1. an isolated pair of neutral Lu and Hg atoms, lowest electronic state found, head-on collision, by centre-of-mass energy: scalar-relativistic ωB97M-V (remark: not checked against measurements) minimum approach distance at an energy of 1000 eV 0.769 Å, minimum approach distance at an energy of 3000 eV 0.583 Å
2. neutral Re atom interacting with a neutral Ir atom in vacuum, lowest-energy state found, zero impact parameter, as a function of c.m. collision energy: scalar-relativistic Hartree-Fock (remark: not checked against measurements) minimum approach distance at an energy of 300 eV 0.998 Å, minimum approach distance at an energy of 1000 eV 0.769 Å, minimum approach distance at an energy of 3000 eV 0.584 Å
3. neutral Ca atom interacting with a neutral V atom in vacuum, lowest-energy state found, zero impact parameter, as a function of c.m. collision energy: scalar-relativistic CCSD(T) (remark: not checked against measurements; a point of its curve is missing) minimum approach distance at an energy of 30 eV 1.225 Å
4. an isolated pair of neutral Sc and Fe atoms, lowest electronic state found, head-on collision, by centre-of-mass energy: scalar-relativistic CCSD(T) (remark: not checked against measurements) minimum approach distance at an energy of 10 eV 1.278 Å, minimum approach distance at an energy of 30 eV 1.105 Å, minimum approach distance at an energy of 100 eV 0.883 Å, minimum approach distance at an energy of 300 eV 0.690 Å, minimum approach distance at an energy of 1000 eV 0.504 Å, minimum approach distance at an energy of 3000 eV 0.3371 Å